r2SCAN predicts that Ca₃La₂Sb₃O₁₄ in No. 12 has a volume per atom of 13.7 Å^3/atom.
r2SCAN gives Y₂Ru₃Cu in No. 166 a volume per atom of 17.3 Å^3/atom.
r2SCAN predicts that gamma′-Ni3Al in Pm-3m has a volume per atom of 11.0 Å^3/atom.
r2SCAN predicts that Y₃Mg₃RhIr₂ in No. 189 has a volume per atom of 20.5 Å^3/atom.
r2SCAN+rVV10 predicts that K₂LiPaS₄ in No. 10 has a volume per atom of 24.7 Å^3/atom.
r2SCAN predicts that RuRhCuGe in No. 216 has a volume per atom of 13.0 Å^3/atom.
r2SCAN+U+rVV10 gives LiV₃Cl₈ in No. 166 a volume per atom of 21.4 Å^3/atom.
r2SCAN gives PbBi₂F₈ in No. 12 a volume per atom of 14.6 Å^3/atom.
r2SCAN gives SrCa2SbO6 in P1 a volume per atom of 14.7 Å^3/atom.
r2SCAN predicts that TiPd6Ag in P4/mmm has a volume per atom of 15.1 Å^3/atom.
r2SCAN gives Mg6ZnIn in P-6m2 a volume per atom of 21.0 Å^3/atom.
r2SCAN gives Zn₄Ga₂Al in No. 166 a volume per atom of 15.9 Å^3/atom.